rhombohedral RbNa₂LaCl₆ (space group R3, no. 146) by r2SCAN+rVV10 => avg. Bader charge (Rb) 0.88 e, avg. Bader charge (Na) 0.88 e, avg. Bader charge (La) 2.12 e, avg. Bader charge (Cl) -0.79 e
tetragonal Nd₂Bi (space group I4/mmm, no. 139) by r2SCAN+rVV10 => avg. Bader charge (Nd) 0.91 e, avg. Bader charge (Bi) -1.81 e
hexagonal V₄GaSnC₂ (space group P6̄m2, no. 187) by DFT-r2SCAN => avg. Bader charge (V) 1.23 e, avg. Bader charge (Ga) -0.65 e, avg. Bader charge (Sn) -0.61 e, avg. Bader charge (C) -1.82 e
orthorhombic barium monosilicide (BaSi) (space group Pnma, no. 62) by DFT-r2SCAN => avg. Bader charge (Ba) 1.11 e, avg. Bader charge (Si) -1.11 e
monoclinic gallium tantalate (GaTaO₄) (space group C2/m, no. 12) by DFT-r2SCAN => avg. Bader charge (Ga) 2.05 e, avg. Bader charge (Ta) 3.01 e, avg. Bader charge (O) -1.27 e
hexagonal Y₃IrAl₃GeSi (space group P6̄, no. 174) by DFT-r2SCAN => avg. Bader charge (Y) 1.61 e, avg. Bader charge (Ir) -4.31 e, avg. Bader charge (Al) 1.38 e, avg. Bader charge (Ge) -2.26 e, avg. Bader charge (Si) -2.39 e
CaMg3Pd4 (space group P4/mmm) by DFT-r2SCAN => avg. Bader charge (Ca) 1.30 e, avg. Bader charge (Mg) 1.56 e, avg. Bader charge (Pd) -1.50 e
tetragonal LaPt₃Sn (space group P4mm, no. 99) by DFT-r2SCAN => avg. Bader charge (La) 1.64 e, avg. Bader charge (Pt) -0.77 e, avg. Bader charge (Sn) 0.67 e